First-principles data

The (103) face of LuScTi4Ni8Pd10 (space group P4/mmm, tetragonal) (no spin) was studied in r²SCAN, where its surface energy σ equals 2.07 J m⁻².
The (110) surface of HfO2 (space group Pca21) was studied in r²SCAN, where its surface energy σ equals 1.76 J m⁻².
Within r²SCAN, the (011) face of KAgMgSnO4 (space group P21/c, monoclinic) is found to have a surface energy σ of 0.86 J m⁻².
The (0001) surface of TaW30N48 (space group P-31m) was studied in r²SCAN, where its surface energy σ equals 1.80 J m⁻².
Within r²SCAN, the (10-10) surface of Ga16As15I (space group P3m1) (remark: may be polar) is found to have a surface energy σ of 0.48 J m⁻².
The (100) face of BaCu2O2 (space group I41/amd, tetragonal) was studied in r2SCAN+rVV10 (remark: may be polar), where its surface energy σ equals 1.01 J m⁻².
The (010) surface of Rb16K16NaO8Cl15 (space group P2) was studied in r2SCAN+rVV10, where its surface energy σ equals 0.10 J m⁻².
The (010) face of KCr3Ir2S8 (space group C2/m, monoclinic) was studied in r²SCAN, where its surface energy σ equals 1.12 J m⁻².
The (001) face of La2AcS4 (space group Cmcm, orthorhombic) was studied in PBEsol, where its surface energy σ equals 0.62 J m⁻².
Within r2SCAN+U+rVV10, the (211) face of copper(I) perrhenate (space group I-4, tetragonal) (remark: perhaps lowered by a distortion) is found to have a surface energy σ of 0.54 J m⁻².
The (011) surface of Ba2Sr2Hf3Nb4O15 (space group P21/c) was studied in r²SCAN, where its surface energy σ equals 1.32 J m⁻².
The (230) face of BeGa2GeN4 (space group Pmn21, orthorhombic) was studied in r²SCAN, where its surface energy σ equals 1.92 J m⁻².
The (021) face of HfZr3O6 (space group Cmm2, orthorhombic) was studied in r²SCAN, where its surface energy σ equals 1.67 J m⁻².
Within r²SCAN, the (10-14) face of TaVC2 (space group R-3m, rhombohedral) is found to have a surface energy σ of 1.52 J m⁻².
The (0001) surface of TiTe2 (space group P63mc) was studied in r2SCAN+rVV10, where its surface energy σ equals 0.18 J m⁻².
The (10-11) face of Ba24Rh(BO3)8P7 (space group P-3m1, trigonal) was studied in r²SCAN, where its surface energy σ equals 0.66 J m⁻².
Within r²SCAN, the (10-10) surface of CuTaO3 (space group R-3c) is found to have a surface energy σ of 0.69 J m⁻².
The (010) surface of RhPt6Ge (space group Cmcm) was studied in r²SCAN, where its surface energy σ equals 1.69 J m⁻².
The (0001) face of KIn3Ta3WO12 (space group R-3m, rhombohedral) was studied in r²SCAN, where its surface energy σ equals 0.92 J m⁻².
The (100) surface of CdZn3O4 (space group Pmn21) was studied in r2SCAN+rVV10, where its surface energy σ equals 1.26 J m⁻².
The (100) face of Ti4N5 (space group P-1, triclinic) was studied in r²SCAN, where its surface energy σ equals 1.41 J m⁻².
The (0001) face of Hf2Zr5N8 (space group R-3m, rhombohedral) was studied in r²SCAN, where its surface energy σ equals 0.57 J m⁻².
The (010) surface of Bi8In3IrTa3SbO28 (space group P1) was studied in r²SCAN, where its surface energy σ equals 0.83 J m⁻².
The (103) surface of Cd2GeSiP4 (space group I-4) was studied in r²SCAN (remark: may be polar), where its surface energy σ equals 0.87 J m⁻².
The (001) face of Ga10Si2O19 (space group Cmc21, orthorhombic) was studied in r²SCAN (remark: may be polar), where its surface energy σ equals 1.28 J m⁻².
Within r²SCAN, the (10-1) surface of Pr2TiN3 (space group C2/c) is found to have a surface energy σ of 1.16 J m⁻².
The (102) face of Bi2NiO4 (space group P4/ncc, tetragonal) (no spin) was studied in r²SCAN, where its surface energy σ equals 0.68 J m⁻².
The (310) face of BaReO3 (space group Pm-3m, cubic) was studied in r²SCAN, where its surface energy σ equals 1.36 J m⁻².
Within r²SCAN, the (11-1) face of La5Al3Ti3O18 (space group C2/m, monoclinic) is found to have a surface energy σ of 1.27 J m⁻².
The (001) face of LaSc2TlN (space group P4/mmm, tetragonal) was studied in r²SCAN, where its surface energy σ equals 0.73 J m⁻².
The (113) surface of Ta5Re2Pd (space group P4/mmm) was studied in r²SCAN, where its surface energy σ equals 2.92 J m⁻².
Within r²SCAN, the (001) face of Mo4P5 (space group I41md, tetragonal) is found to have a surface energy σ of 0.44 J m⁻².